Simulation summary

r2SCAN predicts that MnScSb2 (P-3m1) has an enthalpy of formation of -0.64 eV/atom.
PBEsol predicts that SrCa₂CuSi₂O₈ (P3̄m1) has an enthalpy of formation of -2.68 eV/atom.
PBEsol gives zeta-Mn₂N (Pbcn) an enthalpy of formation of -0.41 eV/atom.
HSE06 predicts that Be₂ZnCd₂SSe₄ (Cm) (50% unlike-species pairs, P1 ordering) has an enthalpy of formation of -0.80 eV/atom.
PBEsol gives InAl3BN5 (Cm) an enthalpy of formation of -0.98 eV/atom.
PET-OMat-S (machine-learned potential) predicts that W₄Nb₃ReSn₄ (Amm2) has an enthalpy of formation of 0.03 eV/atom.
MS-PBEl gives Sr₂PtAl (R3m) an enthalpy of formation of -0.63 eV/atom.
HSE06 predicts that TlLiHgTe₂ (I4̄m2) has an enthalpy of formation of -0.54 eV/atom.
PBEsol predicts that Au₄Cu₃Hg (I4/mmm) has an enthalpy of formation of -0.01 eV/atom.
PBEsol predicts that Ca₂SnO₄ (Fddd) has an enthalpy of formation of -2.42 eV/atom.
r2SCAN gives NiGaSe₂ (P4̄m2) an enthalpy of formation of -0.44 eV/atom.
r2SCAN gives Rb₄IrS₄ (C2/m) (remark: not the ground state) an enthalpy of formation of -0.93 eV/atom.
r2SCAN+rVV10 gives ZrMo₂Se₄Te₂ (Cm) an enthalpy of formation of -0.74 eV/atom.
PET-OMat-S (machine-learned potential) predicts that Ca5MgSe6 (P-62m) has an enthalpy of formation of -1.78 eV/atom.
HSE06 gives HgGa₄As₄Se (R3m) an enthalpy of formation of -0.43 eV/atom.
LDA predicts that BaCaZnS₃ (Cmcm) (remark: doubtful: it includes the strain energy of another functional's geometry) has an enthalpy of formation of -1.80 eV/atom.
HSE06 gives Ag₂ZnGeSe₄ (Pmn2₁) an enthalpy of formation of -0.43 eV/atom.
HSE06+D3(BJ) predicts that AgI₄ (C2/m) (remark: doubtful: it includes the strain energy of another functional's geometry) has an enthalpy of formation of -0.33 eV/atom.
r2SCAN+rVV10 predicts that AuCd2SnBi (P3m1) has an enthalpy of formation of 0.04 eV/atom.
MS2 predicts that MgHg₄S₄Te (I4̄m2) (remark: doubtful: it includes the strain energy of another functional's geometry) has an enthalpy of formation of -0.39 eV/atom.
PBEsol predicts that C₃H₉Br₂ISe (C2/c) has an enthalpy of formation of -0.24 eV/atom.
SevenNet-0 (machine-learned potential) gives Fe₈Pd₃Pt₂Ni₃ (Amm2) an enthalpy of formation of -0.06 eV/atom.
r2SCAN-L predicts that W₃VS₆Te₂ (Imm2) (remark: doubtful: it includes the strain energy of another functional's geometry) has an enthalpy of formation of -0.70 eV/atom.
PBEsol predicts that PbCdSnS3 (P3m1) has an enthalpy of formation of -0.52 eV/atom.
HSE06 gives CrV₃P₄ (Pm) an enthalpy of formation of -0.72 eV/atom.
PET-OMat-S (machine-learned potential) gives HfRhIn₅ (P4/mmm) an enthalpy of formation of -0.20 eV/atom.
HSE06 predicts that Hf2NbGe2 (P4/mbm) has an enthalpy of formation of -0.78 eV/atom.
PBEsol gives Ta₂Rh₃ (I4/mmm) an enthalpy of formation of -0.45 eV/atom.
TM gives Pd₂TeSeS₂ (P1) (44% unlike-species pairs, P1 ordering) (remark: doubtful: it includes the strain energy of another functional's geometry) an enthalpy of formation of -0.25 eV/atom.
vdW-DF predicts that MgScInAl (Pmmm) (remark: doubtful: it includes the strain energy of another functional's geometry) has an enthalpy of formation of -0.30 eV/atom.
HSE06+D3(BJ) gives NbMo₃S₈ (Imm2) (remark: doubtful: it includes the strain energy of another functional's geometry) an enthalpy of formation of -1.09 eV/atom.
r2SCAN predicts that Au4Ag4Sn (I4/mmm) has an enthalpy of formation of -0.05 eV/atom.